| formula | space group | system | method | remark | result |
|---|---|---|---|---|---|
| ordered InSe0.5S0.5 | - | bromine substitutional on selenium in a sheet, 1 of 9 replaced | DFT (PBEsol) | - | calculated max. energy gap near E_F 1.590 eV; calculated gap between the highest occupied and lowest unoccupied levels 0.000 eV |
| ordered Ge0.5Si2.5N4 | I-4 | neutral silicon vacancy (site 2 of 2), 28-atom supercell | DFT (PBE) | - | net spin magnetization integrated over the cell 4 μB |
| molybdenum phosphide MoP | P-6m2 | (11-20) surface plane, 6.4 Å thick film | DFT (PBE) | - | work function Φ 4.55 eV |
| rock-salt InN (001) surface | - | 14.0 Å thick film | r2SCAN+D4 | doubtful: it includes the strain energy of another functional's geometry | E_surf 1.19 J/m² |